Simulation summary

| crystal | space group | case | functional | remark | result |
|---|---|---|---|---|---|
| triclinic rubrene (C42H28) | - | - | rVV10 | doubtful: the cell isn't fully relaxed | heat of formation -0.1 eV per atom |
| L12 InPt3 | Pm-3m, No. 221 | +1.6% uniaxial strain along [110] | GGA-PBEsol | - | electronic density of states near the Fermi level (within about 0.2 eV) 0.747 states/eV per atom; Fermi-surface average of vF 3.956 10⁵ m/s; E(ε) − E(0) 2.529 meV/atom; uniaxial stress σ (positive in tension) 3.017 GPa |